Calculated properties

Compound, System, Method, Remark, Result
O vacancy in a stack of orthorhombic Hf0.5Zr0.5O2 sandwiched between TiN(111) electrodes with an O excess of 5.6 nm⁻², "1.3 Å from the terminating plane of the electrode at interface 2, local bonding 3 Ti + 1 Zr, density per area 6.3×10¹³ cm⁻²", r2SCAN, one site in one model; the oxide holds a little charge at the Fermi level; only its sign was checked against measurements, electron Schottky barrier shift (positive if the effective work function rises) 0.01 eV
"dissociative electron ionisation of an isolated ReBr5 molecule giving neutral ReBr4, Br⁺ and 2 outgoing electrons", -, r²SCAN-D4//ωB97X-D3(BJ), not checked against measurements, thermodynamic threshold (T = 0 K) 14.09 eV